Formula	Symmetry	System	Method	Remark	Result
the reaction MoOCl4* + SiCl3* → MoOCl3* + SiCl4* on Si-terminated Mo3Si(110)	-	-	harmonic transition-state theory on r2SCAN+rVV10//rev-vdW-DF2	the same calculation in rev-vdW-DF2 missed its lab check on barriers	common logarithm of the rate constant of the forward reaction in s⁻¹ per site, at 200 °C and unit coverages 5.0; common logarithm of the rate constant of the forward reaction in s⁻¹ per site, at 300 °C and unit coverages 6.4; common logarithm of the rate constant of the forward reaction in s⁻¹ per site, at 400 °C and unit coverages 7.3; common logarithm of the rate constant of the back reaction in s⁻¹ per site, at 300 °C and unit coverages 11.3
alpha-alumina	R3̄c, No. 167	Cl-for-O substitution, charge +1, no free-carrier scattering, 1e20 defects/cm³, averaged over directions	HSE06 (partly with r2SCAN force constants) + T-matrix and Boltzmann transport	the same calculation in r2SCAN missed its lab check on dopants that give free carriers; the defect's scattering is probably a little low	lattice thermal conductivity at 300 K with defect scattering from force-constant changes only 33.2 W/m·K
V_O near the SiO₂/GaN interface on the polar faces of GaN	-	0.7 Å into the amorphous SiO2 from interface 1, the Ga face, (0001), of GaN against SiO2, total charge 0, reaction: the O vacancy + H2 → 2 H on its cations	r2SCAN	one path at one site in one model; not checked against measurements	E_IS relative to neutral site + H₂(g) -0.03 eV; energy of the transition state with respect to the neutral site plus free H₂ 0.31 eV; final-state energy, E_FS, with the bare neutral site and H₂ in the gas phase as the energy zero -1.37 eV
Bi-substituted Si₃Ge (P-4m2, 6.25% of Ge atoms replaced, dopant density 7.5×10²⁰ cm⁻³)	-	ordered alloy, periodic array of neutral dopants, at the undoped r2SCAN lattice, no spin-orbit coupling	HSE06 on r2SCAN geometries	this method missed its lab check	optical effective mass m*_opt from rigidly filling the undoped host's conduction band with as many electrons 0.433 m₀; unscreened plasma energy of the undoped host in the rigid-band approximation at the same electron concentration 1.55 eV
ordered In₀.₇₅Al₀.₂₅As	P4̄3m, No. 215	Cr-for-Al substitution, an ordered alloy	DD-RSH-CAM	spin-orbit coupling matters here, and is left out; less sure for a partly filled d or f shell; a charge may not be stable; this method missed its lab check	(0/+) donor level above the valence band 0.00 eV; (0/+) donor level below the conduction band 1.15 eV
CHOH on the (110) surface of molybdenum	-	-	optB88-vdW//rev-vdW-DF2	the same calculation in rev-vdW-DF2 missed its lab check; some starts fell apart, so it may be short-lived	formation energy E_f with respect to gaseous CH₄, H₂O and H₂ 0.99 eV
two-atom system of uncharged Ag and Hf in free space	-	lowest electronic state found, spin-unrestricted	scalar-relativistic r2SCAN	-	expectation value of the total spin-squared operator S² at r = 0.9 Å 3.78; expectation value of the total spin-squared operator S² at r = 1 Å 3.78; expectation value of the total spin-squared operator S² at r = 1.1 Å 3.78; expectation value of the total spin-squared operator S² at r = 1.2 Å 3.77; expectation value of the total spin-squared operator S² at r = 1.3 Å 3.76; expectation value of the total spin-squared operator S² at r = 1.4 Å 3.76
3C-SiC	F-43m	Cr on Si's site, neutral, 2 unpaired electrons	PBEsol (partly with r2SCAN force constants) + T-matrix and Boltzmann transport	the same calculation in r2SCAN missed its lab check; leaves out scattering by the defect's spin or reorientation; may not be converged in the phonon mesh; from a small supercell, whose images affect the defect strongly	critical defect density n_c for a 10% loss of lattice thermal conductivity (LTC) at 300 K 6.4e+18 cm^-3; critical defect density n_c for a 50% loss of lattice thermal conductivity (LTC) at 300 K 1.3e+20 cm^-3
gaseous PtOCl2⁻	-	doublet, anion of: dichlorooxoplatinum	r2SCAN-D4//ωB97X-D3(BJ)	-	quartet–doublet electronic energy gap (E_Q − E_D) 0.06 eV
gas-phase dissociation ZrCpH⁺ → ZrH⁺ + Cp	-	-	ωB97M-V//ωB97X-D3(BJ)	not checked against measurements; unsure, as CCSD(T) disagrees	energy of dissociation at 0 K 5.21 eV
gaseous ReCl2	-	name: rhenium dichloride	ωB97X-D3(BJ)	-	Re partial atomic charge (Hirshfeld) 0.48 e; q_Hirshfeld per Cl atom -0.24 e; Hirshfeld spin density on Re 4.55; Hirshfeld spin population ρ_spin of each Cl 0.22
Ca/W co-doped tetragonal Hf₀.₅Zr₀.₅O₂ (P42/nmc) with 6.25% Ca and 6.25% W on the cation sites	-	stress-free, one quasi-random Hf14Zr14Ca2W2O64 cell	HSE06	not checked against measurements; the tetragonal cell is distorted, and is tetragonal only on average	mean optical dielectric constant 4.54